Calculated properties

Crystal	Symmetry	Theory	Remark	Formation energy [eV per atom]
V3TiRh2	P4mm, no. 99	DFT (LDA)	-	-0.34
BeCd3Se2Te2	Fmm2	PBEsol+D3(BJ)	doubtful: it includes the strain energy of another functional's geometry	-0.37
CsK2Br3	Immm, no. 71	SevenNet-l3i5 (machine-learned potential)	-	-1.85
Ca3Lu4O9	R32, no. 155	MS0	doubtful: it includes the strain energy of another functional's geometry	-3.41
MoCo2NiAl2	I4mm	DFT (LDA)	doubtful: it includes the strain energy of another functional's geometry	-0.45
MgTaVO2F8	Cm, no. 8	BEEF-vdW	-	-3.11
ordered Ga0.25Al0.75P0.75Sb0.25	Amm2, no. 38	vdW-DF-cx	-	-0.40
MgLa2TiO6	C2/m, no. 12	r²SCAN+D3(BJ)-ATM	-	-3.61
In5Al	C2/m	BEEF-vdW	doubtful: it includes the strain energy of another functional's geometry	0.13
GaIn2Sb3	P3m1	DFT (LDA)	-	-0.08
CuAlSiSe4	I-4, no. 82	DFT (r2SCAN)	-	-0.65
Zr4CuAg	P4/mmm, no. 123	rMS-RPBEl	-	-0.15
NbWSi2C4	P3m1, no. 156	hybrid DFT (HSE06)	-	0.13
SbNTe	P2_1/c, no. 14	PBEsol+D3(BJ)	doubtful: it includes the strain energy of another functional's geometry	0.17
NaCdP	P6_3/mmc, no. 194	DFT (LDA)	-	-0.29
ordered TaMo1.5W0.5	Cmmm, no. 65	r²SCAN-L	-	-0.16
ZrMoSi2	Pmc21	hybrid DFT (HSE06)	-	-0.52
Al8AsN7	F-43m, no. 216	hybrid DFT (HSE06)	doubtful: it includes the strain energy of another functional's geometry	-1.10
ordered In1.5Ga0.5NAs	Cmm2, no. 35	DFT (LDA)	doubtful: it includes the strain energy of another functional's geometry	-0.04
Ba2SrRuS6	R-3	hybrid DFT (HSE06)	not the ground state; doubtful	-1.22
SrPtZn	P4/nmm	r²SCAN+rVV10	-	-0.72
TaRh	P2_1/m, no. 11	DFT (PBEsol)	-	-0.47
Pd2AuZn3	P4/mmm, no. 123	revTPSS	doubtful: it includes the strain energy of another functional's geometry	-0.47
YBrCl2	P1	DFT (LDA)	doubtful: it includes the strain energy of another functional's geometry	-2.37
Fe3Se	Cmcm, no. 63	DFT (LDA)	doubtful: it includes the strain energy of another functional's geometry	0.31
CsSrIrH6	F-43m, no. 216	PET-OMat-S+D3(BJ) (machine-learned potential)	-	-0.48
Ti2MoAl5	Pmmm	MS-B86bl	-	-0.35
Cd2Mg2HgZnS6	Cm, no. 8	hybrid DFT (HSE06)	-	-0.98
RbK4AuBi2	R-3m, no. 166	MACE-MPA-0+D3(BJ) (machine-learned potential)	-	-0.41
AcAlTe2	P2_1/m, no. 11	PET-OMat-S (machine-learned potential)	-	-1.01
TiNbAl	Imm2, no. 44	MACE-MPA-0 (machine-learned potential)	-	-0.24
LaTaC2	R-3m	DFT (r2SCAN)	-	-0.35